DFT results

At the BEEF-vdW level, Mg₃Y₃PtAuAl (P-6) (remark: doubtful) shows a near-Fermi-level density of states (DOS, window half-width ≈ 0.2 eV) of 0.772 states/eV per atom. According to DFT-LDA, Pu₂Rh₂In (P4/mbm) (under +4.5% shear between [110] and [001]) has a near-Fermi-level density of states (DOS, window half-width ≈ 0.2 eV) of 2.799 states/eV per atom, a spin polarization around the Fermi energy of 80.91 % and a largest atomic spin magnetic moment of 4.571 μB. At the SCAN level, TaV₂Si₆ (C222) (2.5 GPa) shows a near-Fermi-level density of states (DOS, window half-width ≈ 0.2 eV) of 0.447 states/eV per atom. According to vdW-DF3-opt2, SnAl₂C (R-3m) (lattice fixed to that of GaAl₂C) has a near-Fermi-level density of states (DOS, window half-width ≈ 0.2 eV) of 0.209 states/eV per atom and a mean Fermi velocity ⟨v_F⟩ of 11.16 10⁵ m/s. At the HSE06 hybrid DFT level, TiNb3B4 (Pmm2) shows a near-Fermi-level density of states (DOS, window half-width ≈ 0.2 eV) of 0.211 states/eV per atom. At the GGA-PBEsol level, Nb₄TaC₅ (I4/m) (lattice fixed to that of Hf₄TaC₅) shows a near-Fermi-level density of states (DOS, window half-width ≈ 0.2 eV) of 0.390 states/eV per atom. At the DFT-LDA level, La2CrIr3P4 (P-4m2) shows a near-Fermi-level density of states (DOS, window half-width ≈ 0.2 eV) of 0.423 states/eV per atom, a spin polarization around the Fermi energy of 11.96 % and a largest atomic spin magnetic moment of 2.180 μB. According to r2SCAN meta-GGA, WCo₃Ni₄ (I4/mmm) has a near-Fermi-level density of states (DOS, window half-width ≈ 0.2 eV) of 0.876 states/eV per atom, a spin polarization around the Fermi energy of -41.09 % and a largest atomic spin magnetic moment of 2.007 μB. According to r2SCAN+rVV10, HfWSe₄ (P2/m) (under biaxial strain of +2.25% in the (001) plane, other dimensions fixed) has a near-Fermi-level density of states (DOS, window half-width ≈ 0.2 eV) of 0.576 states/eV per atom, an E(ε) − E(0) of 10.81 meV atom⁻¹ and a half-trace of the in-plane stress tensor (compression negative) of 3.227 GPa. At the GGA-PBEsol level, CdCoF₅ (Immm) shows a near-Fermi-level density of states (DOS, window half-width ≈ 0.2 eV) of 0.678 states/eV per atom and a largest atomic spin magnetic moment of 2.975 μB. At the GGA-PBEsol level, Hf2W2N3 (Imm2) (-3% biaxial strain in the (010) plane, other dimensions held) shows a near-Fermi-level density of states (DOS, window half-width ≈ 0.2 eV) of 0.423 states/eV per atom, an E(ε) − E(0) of 58.11 meV atom⁻¹ and a half-trace of the in-plane stress tensor (compression negative) of -28.63 GPa. According to r2SCAN+SOC, Ta₅Nb₄ (Fmmm) (under uniaxial strain of -2.25% in the [010] direction, other dimensions fixed) has a near-Fermi-level density of states (DOS, window half-width ≈ 0.2 eV) of 1.285 states/eV per atom. According to GGA-PBEsol, InGa₃N₃Sb (P3m1) has a near-Fermi-level density of states (DOS, window half-width ≈ 0.2 eV) of 0.179 states/eV per atom. At the TM level, TaNiGa (P-62m) (biaxially strained by +2% in the (0001) plane) shows a near-Fermi-level density of states (DOS, window half-width ≈ 0.2 eV) of 0.521 states/eV per atom. At the r2SCAN meta-GGA level, UAuCu₄ (F-43m) shows a near-Fermi-level density of states (DOS, window half-width ≈ 0.2 eV) of 1.315 states/eV per atom, a spin polarization around the Fermi energy of 60.34 % and a largest atomic spin magnetic moment of 2.057 μB. According to r2SCAN+SOC, CdPdPtGe₂ (I-4m2) has a near-Fermi-level density of states (DOS, window half-width ≈ 0.2 eV) of 0.347 states/eV per atom. At the optB88-vdW level, VTiNbS₆ (R3) shows a near-Fermi-level density of states (DOS, window half-width ≈ 0.2 eV) of 0.540 states/eV per atom, a spin polarization around the Fermi energy of 33.61 % and a largest atomic spin magnetic moment of 0.920 μB. At the LAK level, Y2ZrC3 (P-3m1) (on the lattice of Y2ZrN3) shows a near-Fermi-level density of states (DOS, window half-width ≈ 0.2 eV) of 0.549 states/eV per atom. According to GGA-PBEsol, famatinite-type Cu₃SbSe₄ has a near-Fermi-level density of states (DOS, window half-width ≈ 0.2 eV) of 0.321 states/eV per atom. At the DFT-LDA level, Nb₇Ru (Im-3m) shows a near-Fermi-level density of states (DOS, window half-width ≈ 0.2 eV) of 0.984 states/eV per atom. According to HSE06 hybrid DFT, Cd₄SSe₂Te (P4/mmm) (4.5 GPa) has a near-Fermi-level density of states (DOS, window half-width ≈ 0.2 eV) of 0.059 states/eV per atom. At the optPBE-vdW level, RuFe₂AlC (P4/mmm) shows a near-Fermi-level density of states (DOS, window half-width ≈ 0.2 eV) of 0.821 states/eV per atom, a spin polarization around the Fermi energy of -62.84 %, a largest atomic spin magnetic moment of 1.552 μB, a magnetocrystalline anisotropy energy (MAE, easy axis positive) of -0.076 meV atom⁻¹, a volumetric magnetocrystalline anisotropy K_mc (positive for easy axis, negative for easy plane) of -1.044 MJ/m³ and an element-resolved orbital moment for the most magnetic element of 0.023 μB. At the SCAN level, MnFeCo₃Ni₃ (P4mm) shows a near-Fermi-level density of states (DOS, window half-width ≈ 0.2 eV) of 0.650 states/eV per atom, a spin polarization around the Fermi energy of -53.57 % and a largest atomic spin magnetic moment of 3.356 μB. According to r2SCAN meta-GGA, Y₂HgAl (P4/mmm) has a near-Fermi-level density of states (DOS, window half-width ≈ 0.2 eV) of 0.495 states/eV per atom, a mean Fermi velocity ⟨v_F⟩ of 4.335 10⁵ m/s, an isotropic shear modulus μ (Hill approximation) of 35.37 GPa, an E_Hill of 90.71 GPa, an elastic stiffness coefficient c11 of 97.17 GPa and an elastic stiffness coefficient c12 of 47.78 GPa.